We ran PET-MAD-S 1.6+D3(BJ) (machine-learned potential) on InB5N3Sb3 in C2 and found that its cell volume per atom is 18.5 Å^3/atom. When CGe5 in I-4m2, tetragonal is calculated with GFN1-xTB (tight binding), the cell volume per atom is 20.2 Å^3/atom. When LaNaO6Zr2 in Imm2, orthorhombic (+1% [010] uniaxial strain) is calculated with PET-MAD-S 1.6 (machine-learned potential), the cell volume per atom is 13.6 Å^3/atom. When aluminium sulfide in R-3c, rhombohedral (biaxial ε_∥ = +3%, (0001) plane) is calculated with PBE, the cell volume per atom is 18.3 Å^3/atom.